Crystal; System; Method; Remark; Elastic stiffness C11 [GPa]; Elastic stiffness C22 [GPa]; Elastic stiffness C33 [GPa]; Elastic stiffness C23 [GPa]; Elastic stiffness C13 [GPa]; Elastic stiffness C12 [GPa]
Sb-doped polar orthorhombic Hf0.5Zr0.5O2 (Pca2₁) with Sb on 6.25% of cation sites and charge-compensating vacancies on 1.56% of O sites; stress-free, one quasi-random Hf15Zr15Sb2O63 cell, single domain, axis 1 the long one and 3 along the polarization as counted from fluorite; LDA; not checked against measurements; 382; 368; 358; 125; 124; 157